Simulation summary

germanium adatom on tungsten (211); GGA-PBEsol; distance to the nearest W atom (at its lowest site): 2.62 Å; height above the clean surface's outermost atom (at its lowest site): 1.20 Å; Bader charge (at its lowest site): -0.37 e; magnitude of its Hirshfeld spin moment (at its lowest site): 0.00 μB